Calculated properties

We ran transition-state theory on r2SCAN+rVV10 on the etch step (*O)Si(CH3)3 + FNO(g) → (*O)SiF(CH3)2 + CH3(NO)(g) (FNO replacing CH3) on SiO$_{2}$(101) (α-cristobalite) with a trimethylsilyl (TMS) coverage of 2.4 nm⁻², bound through O, and an OH coverage of 2.4 nm⁻² (cell area 1.63 nm²) (remark: this method missed its lab check on barriers; a lower path may exist) and found that its log10 of the reaction rate per free site (s⁻¹) from the gas at 1 Torr and 25 °C is -18.4, its log10 of the reaction rate per free site (s⁻¹) from the gas at 1 Torr and 250 °C is -10.3, its log10 of the reaction rate per free site (s⁻¹) from the gas at 1 Torr and 600 °C is -5.8 and its log10 of the rate constant (s⁻¹) from the adsorbed state at 25 °C is -10.1.
We ran transition-state theory on rev-vdW-DF2//r2SCAN+rVV10 on the reaction SiCl4(g) → SiCl3* + Cl* (dissociative adsorption) at two bonded surface atoms (bare Ge and bare Ge) on otherwise H-covered Ge(110) (1.36 nm² cell) (remark: r2SCAN+rVV10 missed its lab check on barriers) and found that its log10 of the reaction rate per free site in s⁻¹ from the gas at 1 Torr and 300 °C is -2.2, its log10 of the reaction rate per free site in s⁻¹ from the gas at 1 Torr and 400 °C is -1.7, its log10 of the reaction rate per free site in s⁻¹ from the gas at 1 Torr and 500 °C is -1.2, its log10 of the rate constant in s⁻¹ from the adsorbed state at 300 °C is 6.2, its log10 of the rate constant in s⁻¹ from the adsorbed state at 400 °C is 7.0 and its log10 of the rate constant in s⁻¹ from the adsorbed state at 500 °C is 7.6.
When the reaction SiH2(g) + Cl* → SiH2Cl* (insertion in a surface bond) at a surface Si atom that is rebonded to a step on Si(001)-(2×1):Cl with rebonded SB steps (surface supercell of 4.73 nm²) is calculated with transition-state theory on RPBE//r2SCAN+rVV10 (remark: not checked against measurements; a higher saddle may lie on the way; a structure isn't fully relaxed), the log10 of the reaction rate per free site in s⁻¹ from the gas at 1 Torr and 400 °C is 0.8, the log10 of the reaction rate per free site in s⁻¹ from the gas at 1 Torr and 600 °C is 1.1, the log10 of the reaction rate per free site in s⁻¹ from the gas at 1 Torr and 800 °C is 1.3 and the log10 of the reaction rate per free site in s⁻¹ from the gas at 1 Torr and 1000 °C is 1.5.
We ran transition-state theory on rev-vdW-DF2//r2SCAN+rVV10 on the etch step (*N)2(*NH)SiF + H2O(g) → (*N)2SiF(OH)···*NH2 (H2O adding across the Si-N back bond (to *NH); biaxially strained by -4%) on NH$_{2}$/NH-terminated β-Si$_{3}$N$_{4}$(0001) (6.0 NH$_{2}$/nm², 6.0 NH/nm²) (in-plane cell area of 1.38 nm²) (remark: r2SCAN+rVV10 missed its lab check on barriers) and found that its log10 of the reaction rate per free site in s⁻¹ from the gas phase at 1 Torr and 25 °C is -22.1, its log10 of the reaction rate per free site in s⁻¹ from the gas phase at 1 Torr and 250 °C is -12.0, its log10 of the reaction rate per free site in s⁻¹ from the gas phase at 1 Torr and 600 °C is -6.5, its log10 of the rate constant in s⁻¹ for reaction from the adsorbed state at 25 °C is -18.6, its log10 of the rate constant in s⁻¹ for reaction from the adsorbed state at 250 °C is -5.9 and its log10 of the rate constant in s⁻¹ for reaction from the adsorbed state at 600 °C is 0.8.
When the reaction C2H2(g) → C2H2* (addition to dangling bonds; one C atom bonds to each site) at neighbouring atoms of two dimers in one row (bare Ge and bare Ge) on bare Si(001)-2×1 surface (surface supercell of 2.36 nm²) is calculated with transition-state theory on HSE06-D3(BJ)//r2SCAN+rVV10 (remark: r2SCAN+rVV10 missed its lab check on barriers; a state with two lone dangling bonds may have a lower, spin-polarized form), the log10 of the reaction rate per free site in s⁻¹ from the gas at 1 Torr and 400 °C is 4.3, the log10 of the reaction rate per free site in s⁻¹ from the gas at 1 Torr and 600 °C is 3.9, the log10 of the reaction rate per free site in s⁻¹ from the gas at 1 Torr and 800 °C is 3.7, the log10 of the reaction rate per free site in s⁻¹ from the gas at 1 Torr and 1000 °C is 3.6, the log10 of the rate constant in s⁻¹ from the adsorbed state at 400 °C is 9.4 and the log10 of the rate constant in s⁻¹ from the adsorbed state at 600 °C is 10.0.
We ran transition-state theory on rev-vdW-DF2//r2SCAN+rVV10 on the ligand transfer F* + Hhfac → hfac* + HF, which hands hfac to a top Al atom (originally bonded to 2 O and 2 F) on (0001) surface of fluorinated α-Al$_{2}$O$_{3}$, 10.2 F atoms/nm² (cell area 1.37 nm²) (remark: r2SCAN+rVV10 missed its lab check on barriers; the starting site has a lower form) and found that its log10 of the reaction rate per free site (s⁻¹) from the gas at 1 Torr and 150 °C is 2.2, its log10 of the reaction rate per free site (s⁻¹) from the gas at 1 Torr and 250 °C is 1.5, its log10 of the reaction rate per free site (s⁻¹) from the gas at 1 Torr and 350 °C is 1.0, its log10 of the rate constant (s⁻¹) from the adsorbed state at 150 °C is 5.1, its log10 of the rate constant (s⁻¹) from the adsorbed state at 250 °C is 6.5 and its log10 of the rate constant (s⁻¹) from the adsorbed state at 350 °C is 7.5.
When the reaction PH3(g) → PH2* + H* (dissociative adsorption) at the two atoms of one dimer (bare Si and bare Si) on clean Si(001)-(2×1) surface with one C substituted just below the reaction site (surface supercell of 2.36 nm²) is calculated with transition-state theory on r2SCAN+rVV10 (remark: this method missed its lab check on barriers), the log10 of the reaction rate per free site in s⁻¹ from the gas at 1 Torr and 800 °C is 4.5 and the log10 of the reaction rate per free site in s⁻¹ from the gas at 1 Torr and 1000 °C is 4.2.
We ran transition-state theory on RPBE//r2SCAN+rVV10 on the etch step HCl(g) → Cl (on 1 Si) + H (on 1 Co and 1 Si) (HCl breaking its H-Cl bond) on Si-Co-Si trilayer termination of clean CoSi$_{2}$(111) (cell area 1.10 nm²) (remark: not checked against measurements) and found that its log10 of the reaction rate per free site (s⁻¹) from the gas at 1 Torr and 25 °C is -3.5, its log10 of the reaction rate per free site (s⁻¹) from the gas at 1 Torr and 250 °C is -0.6 and its log10 of the reaction rate per free site (s⁻¹) from the gas at 1 Torr and 600 °C is 1.1.
We ran transition-state theory on rev-vdW-DF2//r2SCAN+rVV10 on the reaction Al(CH3)3(g) → Al(CH3)2* + CH3* (dissociative adsorption) at the two atoms of one dimer (bare As and bare As) on clean GaAs(001)-β2(2×4) (the dimer is a top one, 2.55 nm² cell) (remark: r2SCAN+rVV10 missed its lab check on barriers; a higher saddle may lie on the way) and found that its log10 of the reaction rate per free site in s⁻¹ from the gas at 1 Torr and 400 °C is -5.8, its log10 of the reaction rate per free site in s⁻¹ from the gas at 1 Torr and 550 °C is -4.6, its log10 of the reaction rate per free site in s⁻¹ from the gas at 1 Torr and 700 °C is -3.7, its log10 of the rate constant in s⁻¹ from the adsorbed state at 400 °C is 1.3, its log10 of the rate constant in s⁻¹ from the adsorbed state at 550 °C is 3.5 and its log10 of the rate constant in s⁻¹ from the adsorbed state at 700 °C is 5.0.